Calculated properties

Calculations on MoS2 with Nb impurities at 10^20.51 cm⁻³, grown at 1100 °C under conditions corresponding to 0.9 on a scale from anion-poor (0) to anion-rich (1) with VASP (PBEsol with hybrid band edges) yield a common logarithm of the number of holes per cubic centimeter of 20.51, an EA − EV of 0.177 eV and a dopant supersaturation of -0.0329 eV.
With VASP (PBEsol with hybrid band edges), we obtain for SnSe, doped with 10^20 cm⁻³ Na and 10^19.4 cm⁻³ Pb, grown at 350 °C with anion share 1 a common logarithm of the number of holes per cubic centimeter of 20.00, an EA − EV of 0.00163 eV, a common logarithm of the compensating charge per cubic centimetre of 16 and a dopant supersaturation of 0.118 eV.